Simulation summary

vdW-DF-C09 run on Ta₃CN₂ (P-6m2), substitutional Sb impurity at the Ta site (next to 6 N), 1 out of 12 (remark: doubtful: it includes the strain energy of another functional's geometry) finished: substitution energy = 6.24 eV
DFT-PBEsol run on rutile SnO2 (P42/mnm), (001) surface, 4.8 Å film finished: surface energy = 2.17 J/m2